Simulation summary

According to PBE, Ti2HfCN2 (I4/mmm) has an electronic DOS in a window of about ±0.2 eV centered on the Fermi energy of 0.380 states/eV per atom.